First-principles data

In4AsSbP2 (Amm2); DFT-PBE; volume 29.6 Å³ per atom
SnMgO2 (P21/m, no. 11), neutral O vacancy (next to 3 Mg and 1 Sn), 32-atom cell, from the pure elements; DFT-r2SCAN; formation energy 5.59 eV
palladium, (001) face, 5.8 Å film; MACE-MPA-0 (machine-learned potential); surface energy 1.59 J/m² [measured: Pd (fcc, Fm-3m): mean surface energy 2.1 J/m²]
Hf2CO (R-3m, no. 166), neutral N interstitial, 28-atom cell, from the pure elements; DFT-PBEsol (remark: doubtful); formation energy -1.24 eV